{"compound": "AgCsO", "space_group": "I4/mmm, tetragonal", "method": "G0W0 with spin-orbit coupling", "computed band gap [eV]": 3.11}
{"compound": "CuITe2", "space_group": "P21/c, monoclinic", "method": "r2SCAN+rVV10", "formation energy [eV per atom]": -0.10}